Computed values

crystal; symmetry; system; method; result
Ca2MgNi2(001) slab; Immm; Ca-terminated, with MgNi2 beneath; DFT-r2SCAN; outward shift δz of outer Ca atoms with respect to mid-slab -0.12 angstrom
KRh2P2; I4/mmm; (001) surface, ending in half a plane of K over P; DFT-r2SCAN; outward shift δz of outer K atoms with respect to mid-slab -0.34 angstrom
NbP2S8(001) slab; P-4n2; S-terminated, with 2 S, P and S beneath; DFT-r2SCAN; outward shift δz of outer S atoms with respect to mid-slab 0.10 angstrom
AgInTeS; Cc; (010) surface, ending in Ag over InTeS; r²SCAN+rVV10; outward shift δz of outer Ag atoms with respect to mid-slab -0.90 angstrom
chalcopyrite CdSnAs2(110) slab; I-42d; CdSnAs2-terminated, with CdSnAs2 beneath; r²SCAN+rVV10; "outward shift δz of outer Cd atoms with respect to mid-slab -0.49 angstrom; outward shift δz of outer Sn atoms with respect to mid-slab -0.49 angstrom"
SrMnO3(001) slab; C2221; terminated by a half-occupied layer of SrO, with O and Mn beneath; r²SCAN+U; "outward shift δz of outer O atoms with respect to mid-slab -0.30 angstrom; outward shift δz of outer Sr atoms with respect to mid-slab -0.05 angstrom"
Ta2NbW3Mo6(100) slab; Immm; Ta2NbW3Mo6-terminated, with Ta2NbW3Mo6 beneath; DFT-r2SCAN; "outward shift δz of outer Mo atoms with respect to mid-slab -0.04 angstrom; outward shift δz of outer W atoms with respect to mid-slab -0.15 angstrom; outward shift δz of outer Ta atoms with respect to mid-slab -0.03 angstrom; outward shift δz of outer Nb atoms with respect to mid-slab 0.00 angstrom"
Ba2Bi2O2Se3(001) slab; C2/m; terminated by a half-occupied layer of Se, with Bi, Se and O beneath; r²SCAN+rVV10; outward shift δz of outer Se atoms with respect to mid-slab 0.04 angstrom
hcp Au; P63/mmc; (0001) surface, ending in Au over Au; DFT-r2SCAN; outward shift δz of outer Au atoms with respect to mid-slab 0.00 angstrom
BaMg2PtAg(110) slab; I4mm; terminated by a half-occupied layer of Mg, with BaPtAg beneath; DFT-r2SCAN; outward shift δz of outer Mg atoms with respect to mid-slab -0.11 angstrom
CsSeCN(100) slab; Pnma; Se-terminated, with C (out of CsC), N, Cs (out of CsC) and Se beneath; r²SCAN+rVV10; outward shift δz of outer Se atoms with respect to mid-slab -0.16 angstrom
RbNiBr3(21-30) slab; P63/mmc; terminated by a half-occupied layer of Ni, with 2 Br beneath; r²SCAN+U+rVV10; outward shift δz of outer Ni atoms with respect to mid-slab -0.52 angstrom
SmSbTe(100) slab; P4/nmm; SmSbTe-terminated, with SmSbTe beneath; r²SCAN+rVV10; "outward shift δz of outer Sm atoms with respect to mid-slab -0.33 angstrom; outward shift δz of outer Sb atoms with respect to mid-slab 0.08 angstrom; outward shift δz of outer Te atoms with respect to mid-slab 0.22 angstrom"
CeAu2In; Fm-3m; (100) surface, ending in half a plane of Au over CeIn; DFT-r2SCAN; outward shift δz of outer Au atoms with respect to mid-slab -0.31 angstrom
Na2RuO3(010) slab; C2/c; terminated by a half-occupied layer of Na2Ru2, with 2 O beneath; DFT-r2SCAN; "outward shift δz of outer Ru atoms with respect to mid-slab -0.34 angstrom; outward shift δz of outer Na atoms with respect to mid-slab 0.06 angstrom"
FeNi8; I4/mmm; (100) surface, ending in 3 Ni over FeNi2; DFT-r2SCAN; outward shift δz of outer Ni atoms with respect to mid-slab -0.07 angstrom
wolframite-type NiMoO4(010) slab; P2/c; terminated by 2 O, with Ni beneath; r²SCAN+U; outward shift δz of outer O atoms with respect to mid-slab 0.01 angstrom
CsCl-type CoSi(111) slab; Pm-3m; terminated by a half-occupied layer of Co, with Si beneath; DFT-r2SCAN; outward shift δz of outer Co atoms with respect to mid-slab -0.36 angstrom
2H-AgGaO2(10-11) slab; -; terminated by a half-occupied layer of Ga, with O beneath; DFT-r2SCAN; outward shift δz of outer Ga atoms with respect to mid-slab -0.53 angstrom
Cu2O(110) slab; Imma; terminated by a half-occupied layer of Cu, with O beneath; DFT-r2SCAN; outward shift δz of outer Cu atoms with respect to mid-slab -1.06 angstrom
Y11In6Ge4(110) slab; I4/mmm; terminated by a half-occupied layer of Ge, with 2 In beneath; DFT-r2SCAN; outward shift δz of outer Ge atoms with respect to mid-slab -0.40 angstrom
EuCuP(10-12) slab; P63/mmc; CuP-terminated, with 2 Eu beneath; DFT-r2SCAN; "outward shift δz of outer P atoms with respect to mid-slab -0.20 angstrom; outward shift δz of outer Cu atoms with respect to mid-slab -0.23 angstrom"
Sr2SnSbAs(10-1) slab; P21/m; Sn-terminated, with Sb beneath; r²SCAN+rVV10; outward shift δz of outer Sn atoms with respect to mid-slab -1.30 angstrom
FeMo2S4(10-1) slab; C2/c; terminated by 2 S, with S beneath; DFT-r2SCAN; outward shift δz of outer S atoms with respect to mid-slab 0.01 angstrom
La3MnGaS7(11-20) slab; P63; La-terminated, with LaS2 beneath; DFT-r2SCAN; outward shift δz of outer La atoms with respect to mid-slab -0.40 angstrom
SrAgTeF(101) slab; P4/nmm; Sr-terminated, with AgF beneath; DFT-r2SCAN; outward shift δz of outer Sr atoms with respect to mid-slab -0.37 angstrom
Ca2ScRuO6(010) slab; P21/c; O-terminated, with O and Ca beneath; DFT-r2SCAN; outward shift δz of outer O atoms with respect to mid-slab -0.28 angstrom
rock-salt CaSe; Fm-3m; (110) surface, ending in half a plane of CaSe over CaSe; r²SCAN+rVV10; "outward shift δz of outer Ca atoms with respect to mid-slab -0.24 angstrom; outward shift δz of outer Se atoms with respect to mid-slab -0.01 angstrom"
Heusler ScPd2Pb(111) slab; -; terminated by a half-occupied layer of Pb, with Pd beneath; DFT-r2SCAN; outward shift δz of outer Pb atoms with respect to mid-slab -0.07 angstrom
tetragonal Heusler Rh2FeSb(101) slab; -; terminated by a half-occupied layer of Sb, with Rh beneath; DFT-r2SCAN; outward shift δz of outer Sb atoms with respect to mid-slab 0.00 angstrom
Co(100) slab; Fm-3m; Co-terminated, with Co beneath; DFT-r2SCAN; outward shift δz of outer Co atoms with respect to mid-slab -0.06 angstrom
LaAu(110) slab; Cmcm; La-terminated, with Au beneath; DFT-r2SCAN; outward shift δz of outer La atoms with respect to mid-slab -0.22 angstrom